{"compound": "bare β-Si3N4(10-10)", "system": "O atom (bonded to 2 H, and to Si of the surface) of intact adsorbed H2O, coverage 0.76 per nm²", "method": "PBEsol ΔSCF on r²SCAN+rVV10 geometries", "remark": "not checked against measurements; less sure, as electrons probably drifted into a level that the hole pulls down", "core-level O 1s binding-energy shift (relative to O bonded to 2 H in gaseous H2O) [eV]": 2.94}